At the r2SCAN level, Fr3CuAg2Bi2 in C2/m (C2/m order with 33% unlike pairs) (remark: doubtful: it includes the strain energy of another functional's geometry) shows a ΔE relative to the C2/m ordered structure (67% unlike pairs) of -0.052 meV/atom.

According to PBEsol, SrAgAl3Ga3 in P4mm (-1% biaxial strain in the (100) plane) has an atomic volume of 20 Å^3/atom.

At the SevenNet-l3i5 (machine-learned potential) level, Ir3PtCu2 in P4mm shows a formation energy of 0.1 eV atom⁻¹.

According to r2SCAN, Au3NbS2Se2 in Cmm2 has an average electron effective mass of 0.23 m_e.

According to r2SCAN, AgPt7 in R-3m (at 2.5 GPa) has an a-axis length of 2.769 Å, a cell parameter along the c axis of 55.50 Å, a D_calc of 19.91 g/cm³, an average nearest-neighbor distance of 2.769 Å, a smallest first-neighbour distance of platinum of 2.769 Å and a maximum distance from Pt to its first-shell neighbors of 2.857 Å.

At the HSE06 level, C4H24Cl2N8NiO8Se4 in P-1 shows a maximum site-projected spin moment of 1.661 μB.

At the PET-OMat-S (machine-learned potential) level, cadmium telluride in P42/mnm (+1.12% shear strain between [001] and [110]) shows a ΔE vs. the undeformed cell of 0.129 meV/atom and a shear stress τ of 0.100 GPa.

According to LDA, La2Cu6Al in P-3m1 has a density of states N(E) averaged over approximately EF ± 0.2 eV of 0.549 states/eV per atom.